DFT (r2SCAN) run on BaRh₂S₆ in P3̄1m, No. 162 finished: mass density = 4.708 g/cm3, ⟨dNN⟩ = 2.372 Å, length of lattice vector a = 6.845 Å, c = 4.654 Å, avg. NN distance at the Ba site (6 neighbors) = 3.084 Å
DFT (PBEsol) run on Ge₂Mg in I4/mmm, No. 139 finished: mass density = 4.994 g/cm3, ⟨dNN⟩ = 2.819 Å, length of lattice vector a = 3.521 Å, c = 9.095 Å, shortest Mg nearest-neighbor distance = 2.894 Å
hybrid DFT (HSE06) run on Ca2Ta2O7 in Fd-3m, -1% biaxial strain in the (001) plane finished: mass density = 6.553 g/cm3, ⟨dNN⟩ = 2.043 Å, shortest center-to-vertex distance in the Ta coordination polyhedron = 1.960 Å, maximum first-shell bond length around tantalum = 1.970 Å, strain perpendicular to the (001) plane = 0.702 %
DFT (PBEsol) run on MoRuCoAl in Pmmm finished: mass density = 8.862 g/cm3, ⟨dNN⟩ = 2.578 Å, length of lattice vector a = 2.983 Å, unit-cell edge length b = 4.205 Å, c = 4.227 Å, avg. NN distance at the Mo site (8 neighbors) = 2.582 Å
DFT (PBEsol) run on CaIn₂Ni₄Sn in R3̄m, No. 166 finished: mass density = 7.793 g/cm3, ⟨dNN⟩ = 2.594 Å, length of lattice vector a = 4.345 Å, c = 24.37 Å, average first-shell bond length around the Ni site = 2.879 Å
hybrid DFT (HSE06) run on HgPbSe₂ in P4̄m2, No. 115 finished: mass density = 6.789 g/cm3, ⟨dNN⟩ = 2.765 Å, length of lattice vector a = 4.570 Å, c = 6.626 Å, avg. NN distance at the Se site (4 neighbors) = 2.828 Å
r²SCAN+D3(BJ) run on CuIO in Pna2₁, No. 33 finished: mass density = 4.562 g/cm3, ⟨dNN⟩ = 2.098 Å, length of lattice vector a = 11.24 Å, unit-cell edge length b = 6.589 Å, average first-shell bond length around the I site = 2.607 Å
DFT (PBEsol) run on Hg₄Mg₂SSe₄Te in Cm, No. 8 finished: mass density = 6.482 g/cm3, ⟨dNN⟩ = 2.576 Å, length of lattice vector a = 7.446 Å, unit-cell edge length b = 12.92 Å, c = 7.449 Å, interaxial angle β in the conventional cell = 108.5 °
DFT (r2SCAN) run on CaPbSn2O6 in P4/mmm finished: mass density = 7.248 g/cm3, ⟨dNN⟩ = 2.185 Å, length of lattice vector a = 4.051 Å, c = 8.106 Å, shortest Pb nearest-neighbor distance = 2.865 Å
DFT (r2SCAN) run on HfCSi2O8 in P3 finished: mass density = 3.473 g/cm3, ⟨dNN⟩ = 1.540 Å, length of lattice vector a = 4.816 Å, c = 8.918 Å, avg. NN distance at the C site (4 neighbors) = 1.388 Å
DFT (r2SCAN) run on Al₅N₃P₂ in I4/mmm, No. 139 finished: mass density = 3.356 g/cm3, ⟨dNN⟩ = 2.029 Å, length of lattice vector a = 3.170 Å, c = 23.53 Å, avg. NN distance at the P site (4 neighbors) = 2.296 Å
DFT (PBEsol) run on Co₂Gd₂Mg₃ in C2/m, No. 12 finished: mass density = 5.914 g/cm3, ⟨dNN⟩ = 2.617 Å, length of lattice vector a = 9.969 Å, unit-cell edge length b = 4.140 Å, c = 6.952 Å, interaxial angle β in the conventional cell = 98.58 °
DFT (r2SCAN) run on Rb₃SbSeTe₃ in R3m, No. 160 finished: mass density = 4.140 g/cm3, ⟨dNN⟩ = 2.921 Å, length of lattice vector a = 12.51 Å, c = 7.457 Å, avg. NN distance at the Sb site (4 neighbors) = 2.687 Å
DFT (r2SCAN) run on CrMo₂Si₆ in C222, No. 21 finished: mass density = 5.941 g/cm3, ⟨dNN⟩ = 2.496 Å, length of lattice vector a = 4.507 Å, unit-cell edge length b = 7.883 Å, c = 6.488 Å, avg. NN distance at the Mo site (10 neighbors) = 2.591 Å
hybrid DFT (HSE06) run on GeC in P3m1 finished: mass density = 5.930 g/cm3, ⟨dNN⟩ = 1.974 Å, length of lattice vector a = 3.222 Å, c = 36.90 Å, avg. NN distance at the Ge site (4 neighbors) = 1.974 Å
DFT (PBEsol) run on PbS₃SeSn₂Zn in Cm, No. 8 finished: mass density = 6.056 g/cm3, ⟨dNN⟩ = 2.630 Å, length of lattice vector a = 13.27 Å, unit-cell edge length b = 3.922 Å, c = 7.319 Å, interaxial angle β in the conventional cell = 99.42 °
DFT (r2SCAN) run on Co₂InNi₂U in Pm, No. 6 finished: mass density = 11.82 g/cm3, ⟨dNN⟩ = 2.546 Å, length of lattice vector a = 4.890 Å, unit-cell edge length b = 4.889 Å, c = 6.909 Å, interaxial angle β in the conventional cell = 91.18 °
DFT (r2SCAN) run on ordered Ta₀.₅Nb₀.₅Co₂ in P3̄m1, No. 164, 38% unlike-species pairs, P3̄m1 ordering finished: mass density = 10.90 g/cm3, ⟨dNN⟩ = 2.500 Å, length of lattice vector a = 4.788 Å, c = 15.64 Å
DFT (r2SCAN) run on Bi₂Se₃ in R3̄m, No. 166 finished: mass density = 7.871 g/cm3, ⟨dNN⟩ = 2.905 Å, length of lattice vector a = 4.143 Å, c = 27.88 Å, avg. NN distance at the Se site (6 neighbors) = 2.934 Å; vs experimental value: density 7.68 g/cm³ (paraguanajuatite, single crystal), a = 4.14 Å
DFT (r2SCAN) run on CoCr₄Zr in P4/mmm, No. 123 (remark: doubtful) finished: mass density = 6.980 g/cm3, ⟨dNN⟩ = 2.594 Å, length of lattice vector a = 3.001 Å, c = 9.458 Å, avg. NN distance at the Cr site (13 neighbors) = 2.752 Å
DFT (PBEsol) run on Au₂Ce₂O₂STe in Imma, No. 74 finished: mass density = 9.404 g/cm3, ⟨dNN⟩ = 2.543 Å, length of lattice vector a = 5.490 Å, unit-cell edge length b = 5.539 Å, c = 20.11 Å, avg. NN distance at the Au site (7 neighbors) = 2.858 Å
DFT (r2SCAN) run on Pd₃Pt₃Y₂ in Pmmm, No. 47 finished: mass density = 13.04 g/cm3, ⟨dNN⟩ = 2.884 Å, length of lattice vector a = 4.061 Å, unit-cell edge length b = 4.095 Å, c = 8.289 Å, avg. NN distance at the Y site (12 neighbors) = 2.899 Å
DFT (PBEsol) run on Ag₂SmZn in C2/c, No. 15 finished: mass density = 8.742 g/cm3, ⟨dNN⟩ = 2.744 Å, length of lattice vector a = 5.418 Å, unit-cell edge length b = 12.92 Å, c = 5.352 Å, interaxial angle β in the conventional cell = 118.9 °
DFT (PBEsol) run on infinite-layer nickelate GdNiO₂ finished: mass density = 8.946 g/cm3, ⟨dNN⟩ = 2.050 Å, length of lattice vector a = 3.816 Å, c = 3.161 Å, avg. NN distance at the Gd site (8 neighbors) = 2.478 Å